First-principles data

Crystal, System, Method, Remark, Result
H transfer to the surface (SiHI2* → SiI2* + H*) on the Si-terminated Mo3Si(110) slab with a preadsorbed F layer of 14.8 atoms nm⁻², surface cell area 1.35 nm², optB88-vdW//rev-vdW-DF2, "not checked against measurements; the surface itself rearranges; the layer rearranges into a higher form than its reference, and a lower one may exist; the layer rearranges into a lower form than its reference; the layer has a lower arrangement that the search missed; may include a further rebuilding of the surface", reaction energy for separately adsorbed reactants and products -0.36 eV
clean AlN(0001)-2×2 with Al adatoms, "reaction AsH3(g) → AsH2* + H* (dissociative adsorption; AsH2 goes to the Al rest atom and H to the Al adatom) at an adatom and the nearest rest atom (bare Al and bare Al), 1.00 nm² cell", rev-vdW-DF2//r2SCAN+rVV10, not checked against measurements; one fragment hasn't reached its own site; other bonds change too, E(product) − E(separated reactants) -2.02 eV
surface reaction NH2N_ads → NH2_ads + N_ads on single-crystal Ir(100), -, rev-vdW-DF2, not checked against measurements, reaction energy for separately adsorbed reactants and products -1.18 eV
the reaction NH3* + F* → NH2* + HF* on Si-terminated Mo5Si3(110), -, r2SCAN+rVV10//rev-vdW-DF2, not checked against measurements, reaction energy for separately adsorbed reactants and products 0.75 eV
Al(CH3CH(CH2)CH3)(CH3O)(ads) → Al(CH3O)(ads) + CH3CH(CH2)CH3(ads) on D0₂₃ ZrAl3(110) (Al-terminated), -, RPBE//rev-vdW-DF2, this method puts whole depositions too far uphill, reaction energy for separately adsorbed reactants and products 0.72 eV
the reaction SiICH3* → SiCH3* + I* on Si-terminated C49-TiSi2(021) (axes a < c < b), -, RPBE//rev-vdW-DF2, not checked against measurements, reaction energy for separately adsorbed reactants and products -0.64 eV
the reaction HI* + O* → OH* + I* on Al-terminated Ni2Al3(10-11), -, r2SCAN+rVV10//rev-vdW-DF2, not checked against measurements, reaction energy for separately adsorbed reactants and products -1.63 eV
the reaction SiIN(CH3)2* → N(CH3)2* + SiI* on Si/Ti-terminated Ti5Si3(0001), -, optB88-vdW//rev-vdW-DF2, not checked against measurements; the program warned about an electronic state, reaction energy for separately adsorbed reactants and products 0.22 eV
surface reaction CH3C(C)NH_ads → CH3CNH_ads + C_ads over Pt(111), -, r2SCAN+rVV10//rev-vdW-DF2, not checked against measurements, reaction energy for separately adsorbed reactants and products -0.35 eV
AlHCl(ads) → AlCl(ads) + H(ads) on Al/Cu-terminated θ-CuAl2(101), -, rev-vdW-DF2, this method puts whole depositions too far uphill, reaction energy for separately adsorbed reactants and products -0.17 eV
dissociation of SiHN(CH2CH(CH3)(O))(CH3)2* into dmap* and SiH* on the Ni(111) surface, dmap: 1-dimethylamino-2-propoxide, optB88-vdW//rev-vdW-DF2, not checked against measurements, reaction energy for separately adsorbed reactants and products -0.43 eV
non-crystalline GeSe, "reaction Ge-Se + H2O → Ge-OH + H-Se of one molecule with one Ge-Se bond, lowest value found among bonds of this type", r2SCAN on r2SCAN+rVV10 geometries, the same calculation in r2SCAN+rVV10 missed its lab check on reaction energies; a learned potential made the glass, overall reaction energy from the free gas molecule and guest-free glass to the product (negative if downhill) 0.09 eV
bare In0.5Ga0.5As(110), "etch step *AsH2 + *AsH → *As + AsH3(g) (AsH3 forming from AsH2 and a neighbouring AsH; once the site has reacted with 3 HCl), 1.46 nm² cell", RPBE//r2SCAN+rVV10, not checked against measurements; other bonds change too; the alloy is an ordered stand-in; the initial surface may have a lower form; the product's form varies between like surfaces, net energy change of the reaction ending in isolated products -0.43 eV
breakdown of Al(CH3)3I already adsorbed on molybdenum (111) into Al(CH3)2I* and CH3*, -, rev-vdW-DF2, this method puts whole depositions too far uphill, reaction energy for separately adsorbed reactants and products -1.64 eV
"amorphous Si2N2O surface with 1.7 NH2/nm², 3.4 OH/nm² and 3.4 NH/nm²", "etch step (*NH)2(*O)Si(OH) + HCl(g) → (*NH)2SiCl(OH) + *OH (HCl breaking the Si-O back bond), Si site with initial bond lengths Si-O 1.62, 1.66 Å and Si-N 1.70, 1.73 Å, breaking the 1.66 Å bond, 1.18 nm² cell", RPBE//r2SCAN+rVV10, "not checked against measurements; its edge-sharing tetrahedra may be unusually reactive; one patch of a glass that a learned potential made; one site of one small amorphous model; the surface is metastable, as it has a lower form", energy change on forming the product from the separated reactants 0.31 eV
the reaction Si3H8* → SiH3SiHSiH3* + H* on Si-terminated tetragonal MoSi2(112) precovered with 5.6 I per nm², 1.24 nm² cell, rev-vdW-DF2, "not checked against measurements; the surface itself rearranges; the layer rearranges into a higher form than its reference, and a lower one may exist; the search may have missed a lower arrangement of the layer", reaction energy for separately adsorbed reactants and products 0.00 eV